DFT results

1. InGaZnO4 in the amorphous state, In atom (bonded to 6 O; 3.18 Å from the defect) at interstitial H (charge -1; as a hydroxyl; nearest metals Ga at 2.6 Å, Zn at 2.6 Å, Zn at 2.8 Å, In at 2.9 Å and In at 3.1 Å): r²SCAN (remark: such values missed their lab check, which had only other elements; a learned potential made the glass; metals trap two of the electrons, and in HSE06 such forms are almost never as stable as charge +1) ¹¹⁵In C_Q 122 MHz, EFG asymmetry parameter η 0.70